DFT results

With r2SCAN meta-GGA, we obtain for the (111) surface of Ti2GaGe3 (space group Amm2) a surface energy of 1.39 J/m2.
With r2SCAN meta-GGA, we obtain for Pm2YSi2(310) (space group P4/mbm) a surface energy of 1.23 J/m2.
Calculations on ZrCuGe2(102) (space group P4/nmm) with r2SCAN meta-GGA yield a surface energy of 1.49 J/m2.
Calculations on Sc2MgGa2(100) (space group P4/mbm) with r2SCAN meta-GGA yield a surface energy of 1.44 J/m2.
With r2SCAN meta-GGA, we obtain for the (10-12) surface of Sc2Fe3Si (space group P63/mmc) a surface energy of 2.01 J/m2.
Calculations on the (21-31) surface of ScFeGe (space group P-62m) with r2SCAN meta-GGA yield a surface energy of 1.65 J/m2.
With r2SCAN meta-GGA, we obtain for the (011) surface of EuOsSi2 (space group P21/m) a surface energy of 1.51 J/m2.
With r2SCAN meta-GGA, we obtain for SrGa2Si2O8(011) (space group Pnma) (remark: perhaps lowered by a distortion) a surface energy of 0.99 J/m2.